Simulation summary

r2SCAN predicts that O on N's site with added H near the interface of Al2O3 on GaN(0001) (4.1 Å into the GaN from interface 1, the Ga face, (0001), of GaN against Al2O3) (remark: one site in one model; the passivant doesn't stay bonded at the defect; its depth differs with its charge; not checked against measurements) has a H passivation (binding) energy vs. interstitial H at 5.1 Å depth in GaN, EF − E_VBM = 0 in GaN, positive if bound of 0.39 eV and a hydrogen binding energy (> 0 if bound) relative to the interstitial 5.1 Å within GaN, EF at mid-gap of GaN of 0.39 eV.